Simulation summary

tetragonal PbCaV2O6 (P4/mmm, no. 123); SevenNet-0 (machine-learned potential); shear modulus (Hill average) 47.18 GPa; Young's modulus (Hill average) 128.2 GPa; elastic constant C11 177.3 GPa; elastic constant C12 121.5 GPa; elastic constant C13 140.7 GPa; elastic constant C33 225.4 GPa
monoclinic WMoS2Se2 (Cm, no. 8), uniaxially strained by +0.8% along [010]; PET-MAD-S 1.6+D3(BJ) (machine-learned potential); energy relative to the unstrained cell 0.681 meV/atom; uniaxial stress, positive in tension 1.480 GPa
SiC (P3m1), +3% biaxial strain in the (10-10) plane; GW (G0W0@PBE); calculated smallest direct gap 3.675 eV; vs expt.: unstrained SiC (3C, F-43m): smallest direct gap = 6.0 eV (298 K)
rocksalt hafnium nitride (Fm-3m, no. 225); WC; density of states within about 0.2 eV of the Fermi level 0.302 states/eV per atom; mean Fermi velocity 10.96 10⁵ m/s
monoclinic ordered TiSi0.75Ge0.25 (P2/m, no. 10), +2.4% equibiaxial strain in (001); revPBE; volume 15.8 Å³ per atom
hexagonal V3AlC2 (P6_3/mmc, no. 194); r2SCAN; density of states within about 0.4 eV of the Fermi level 0.478 states/eV per atom
Mg5Se2Te3 (I-4m2); PBEsol; formation energy -0.96 eV per atom
ilmenite-type calcium stannate, at p = 12 GPa; r²SCAN+D3(BJ); calculated smallest direct gap 4.449 eV